Calculated properties

r2SCAN with HSE06 band edges run on benitoite-type KMgP₃O₉ (remark: only lower bounds) finished: p-type Fermi-level pinning energy relative to the valence band maximum = 0.46 eV
r2SCAN+rVV10 with HSE06 band edges run on SrZn₂Sb₂ (P-3m1) finished: p-type Fermi-level pinning energy relative to the valence band maximum = -1.07 eV, n-type pinning energy below the conduction band minimum = -0.19 eV
r2SCAN+rVV10 with HSE06 band edges run on cubic CsK₂Sb finished: p-type Fermi-level pinning energy relative to the valence band maximum = -0.45 eV, n-type pinning energy below the conduction band minimum = 0.57 eV
r2SCAN with HSE06 band edges run on Rh₂O₃ (Pbcn) finished: p-type Fermi-level pinning energy relative to the valence band maximum = -0.97 eV, n-type pinning energy below the conduction band minimum = 0.26 eV
r2SCAN with HSE06 band edges run on β-Ca₂SiO₄ (remark: only lower bounds) finished: p-type Fermi-level pinning energy relative to the valence band maximum = 1.07 eV, n-type pinning energy below the conduction band minimum = 1.36 eV
r2SCAN with HSE06 band edges run on Ti₃GeO₈ (C222) (remark: only lower bounds) finished: p-type Fermi-level pinning energy relative to the valence band maximum = 1.81 eV, n-type pinning energy below the conduction band minimum = 0.02 eV
r2SCAN+rVV10 with HSE06 band edges run on BaMg₅Bi₄ (P-3m1) finished: p-type Fermi-level pinning energy relative to the valence band maximum = -0.17 eV, n-type pinning energy below the conduction band minimum = -0.29 eV
r2SCAN with HSE06 band edges run on ordered Rb₀.₅Na₀.₅ZnP (P-3m1) finished: p-type Fermi-level pinning energy relative to the valence band maximum = -0.70 eV, n-type pinning energy below the conduction band minimum = -0.15 eV
r2SCAN+rVV10 with HSE06 band edges run on AgGaTeSe (Cc) finished: p-type Fermi-level pinning energy relative to the valence band maximum = -0.14 eV, n-type pinning energy below the conduction band minimum = 0.48 eV
r2SCAN with HSE06 band edges run on triclinic BiNbO₄ finished: p-type Fermi-level pinning energy relative to the valence band maximum = 1.11 eV
r2SCAN with HSE06 band edges run on scheelite LuNbO4 (I41/a) finished: p-type Fermi-level pinning energy relative to the valence band maximum = 1.44 eV
r2SCAN+rVV10 with HSE06 band edges run on Sr₃TeS₂ (Immm) finished: p-type Fermi-level pinning energy relative to the valence band maximum = -0.39 eV, n-type pinning energy below the conduction band minimum = -1.24 eV
r2SCAN with HSE06 band edges run on Pb5ZrTi4O15 (Cmm2) (remark: only lower bounds) finished: p-type Fermi-level pinning energy relative to the valence band maximum = 0.40 eV, n-type pinning energy below the conduction band minimum = 0.77 eV
r2SCAN+rVV10 with HSE06 band edges run on ordered Ga₀.₅Al₀.₅Sb (P-4m2) finished: p-type Fermi-level pinning energy relative to the valence band maximum = -0.65 eV, n-type pinning energy below the conduction band minimum = -0.25 eV
r2SCAN with HSE06 band edges run on Sm₂CoScO₆ (P2₁/c) (remark: only lower bounds) finished: p-type Fermi-level pinning energy relative to the valence band maximum = 0.20 eV, n-type pinning energy below the conduction band minimum = 1.35 eV
r2SCAN with HSE06 band edges run on monoclinic Cu₂GeS₃ finished: p-type Fermi-level pinning energy relative to the valence band maximum = -0.33 eV, n-type pinning energy below the conduction band minimum = 0.33 eV